Calculated properties

KCu₃O₄ (space group P4/mmm, No. 123)
functional: r2SCAN+U+rVV10
ρ: 4.41 g/cm3
decomposition energy ΔE_d (compound minus competing phases): 51 meV/atom